* AgIn2I3(0 1 7) surface (Pnma): r2SCAN+rVV10 surface energy 0.2 J/m2
* Cu8AgAl27As18Se18(0 0 1) surface (P-4m2): r2SCAN (remark: may be polar) surface energy 0.9 J/m2
* Ag2HgSiTeSe3 (P1), (011) surface: r2SCAN+rVV10 (remark: perhaps lowered by a distortion) surface energy 0.4 J/m2
* InBi(1 0 1) surface (P4/nmm): r2SCAN+rVV10 surface energy 0.5 J/m2